With HISS, we obtain for the neutral gold vacancy (V_Au) (site 2 of 3) in PtAu3 (space group C2/m) (supercell size: 32 atoms) a density of states N(E) averaged over approximately EF ± 0.4 eV of 0.180 states/eV per atom.
With DFT-PBEsol, we obtain for gallium replacing indium (Ga_In) (next to 4 Au, 3 Sb and 3 Sn) in Au4In3SnSb4 (space group Cm) (on 1 of 9 sublattice sites) a density of states N(E) averaged over approximately EF ± 0.4 eV of 0.363 states/eV per atom.
With optPBE-vdW, we obtain for zinc replacing vanadium (Zn_V) (site 1 of 3) in V5S8 (pentavanadium octasulfide) (space group C2/m) (on 1 of 10 sublattice sites) a density of states N(E) averaged over approximately EF ± 0.4 eV of 0.675 states/eV per atom, an electron spin polarization in an energy window around EF of 10.23 %, a net magnetic moment of the simulation cell (spin only) of 3.006 Bohr magnetons and a largest single-site spin moment (m_max) of 1.453 Bohr magnetons.
Calculations on lead replacing gallium (Pb_Ga) in Zr3GaN2 (space group P63/mmc) (on 1 of 6 sublattice sites) with DFT-PBEsol yield a density of states N(E) averaged over approximately EF ± 0.4 eV of 0.432 states/eV per atom.
With DFT (r2SCAN), we obtain for the neutral selenium vacancy (V_Se) (site 1 of 3) in Pt3TeS2Se3 (space group P3m1) (supercell size: 36 atoms) a density of states N(E) averaged over approximately EF ± 0.4 eV of 0.241 states/eV per atom.
Calculations on zirconium replacing scandium (Zr_Sc) in ScPtNiSn (space group F-43m) (on 1 of 8 sublattice sites) with HSE12s yield a density of states N(E) averaged over approximately EF ± 0.4 eV of 0.374 states/eV per atom.
With hybrid DFT (HSE06), we obtain for the neutral nitrogen interstitial (N_i) in Ba2Rh5Ge4 (space group Fmmm) (supercell size: 33 atoms) a density of states N(E) averaged over approximately EF ± 0.4 eV of 0.295 states/eV per atom.
With DFT (LDA), we obtain for Co8Ni (space group I4/mmm) a density of states N(E) averaged over approximately EF ± 0.4 eV of 1.268 states/eV per atom, an electron spin polarization in an energy window around EF of -47.27 % and a largest single-site spin moment (m_max) of 1.589 Bohr magnetons.
Calculations on a neutral Mg vacancy in Ca5Mg (space group P4/mmm) (24-atom cell) with r²SCAN+D3(BJ)-ATM yield a density of states N(E) averaged over approximately EF ± 0.4 eV of 1.033 states/eV per atom.
With DFT (r2SCAN), we obtain for iron replacing copper (Fe_Cu) (6-fold site) in Co3Cu3S8 (space group R-3m) (on 1 of 6 sublattice sites) a density of states N(E) averaged over approximately EF ± 0.4 eV of 0.469 states/eV per atom, an electron spin polarization in an energy window around EF of -1.32 %, a net magnetic moment of the simulation cell (spin only) of 2.08 Bohr magnetons and a largest single-site spin moment (m_max) of 2.042 Bohr magnetons.
With HLE17, we obtain for Hf4SnAsN2 (space group P-6m2) (remark: doubtful) a density of states N(E) averaged over approximately EF ± 0.4 eV of 0.417 states/eV per atom.
Calculations on the neutral rhodium vacancy (V_Rh) (site 1 of 2) in Rh2Pt (space group Pnma) (supercell size: 24 atoms) with hybrid DFT (HSE06) yield a density of states N(E) averaged over approximately EF ± 0.4 eV of 1.028 states/eV per atom.
Calculations on Co substituting for Pd in Sc3Pd2Ni (space group P4/mmm) (1 in 8) with DFT (r2SCAN) yield a density of states N(E) averaged over approximately EF ± 0.4 eV of 0.642 states/eV per atom.
Calculations on tin replacing gallium (Sn_Ga) in Fe4Ir2GaGe (space group P-4m2) (on 1 of 4 sublattice sites) with DFT (r2SCAN) yield a density of states N(E) averaged over approximately EF ± 0.4 eV of 0.534 states/eV per atom, an electron spin polarization in an energy window around EF of -27.01 %, a net magnetic moment of the simulation cell (spin only) of 44.76 Bohr magnetons and a largest single-site spin moment (m_max) of 3.029 Bohr magnetons.
With DFT-PBEsol, we obtain for RaPtBiO6 (space group P312) a density of states N(E) averaged over approximately EF ± 0.4 eV of 0.623 states/eV per atom.
With AM05, we obtain for W substituting for Si in A15 Mo3Si (space group Pm-3n) (1 in 8) a density of states N(E) averaged over approximately EF ± 0.4 eV of 0.590 states/eV per atom.
With MS-B86bl, we obtain for ScTi3Fe8 (space group R3m) (remark: doubtful) a density of states N(E) averaged over approximately EF ± 0.4 eV of 0.720 states/eV per atom, an electron spin polarization in an energy window around EF of -12.01 % and a largest single-site spin moment (m_max) of 2.213 Bohr magnetons.
Calculations on MgNi2Sb (space group Fm-3m) with rVV10 yield a density of states N(E) averaged over approximately EF ± 0.4 eV of 0.460 states/eV per atom.
With DFT-PBEsol, we obtain for BaInAs (space group Pnma) a density of states N(E) averaged over approximately EF ± 0.4 eV of 0.230 states/eV per atom.
With hybrid DFT (HSE06), we obtain for the neutral nickel vacancy (V_Ni) (site 2 of 2) in Pd2Ni2AgIn5 (space group P3m1) (supercell size: 30 atoms) a density of states N(E) averaged over approximately EF ± 0.4 eV of 0.330 states/eV per atom.
Calculations on ordered In0.5Al2.5N2P (space group Cm) with DFT (LDA) yield a density of states N(E) averaged over approximately EF ± 0.4 eV of 0.050 states/eV per atom.
Calculations on nitrogen replacing carbon (N_C) in Mn23C6 (space group Fm-3m) (on 1 of 6 sublattice sites) with DFT (r2SCAN) (remark: doubtful) yield a density of states N(E) averaged over approximately EF ± 0.4 eV of 0.726 states/eV per atom, an electron spin polarization in an energy window around EF of -4.54 %, a net magnetic moment of the simulation cell (spin only) of 18.32 Bohr magnetons and a largest single-site spin moment (m_max) of 3.577 Bohr magnetons.
Calculations on potassium replacing lanthanum (K_La) in LaPd4Se2 (space group P42/mnm) (on 1 of 4 sublattice sites) with DFT (r2SCAN) yield a density of states N(E) averaged over approximately EF ± 0.4 eV of 0.513 states/eV per atom.
With N12, we obtain for Zr12PdIn3 (space group P4/mmm) a density of states N(E) averaged over approximately EF ± 0.4 eV of 1.063 states/eV per atom.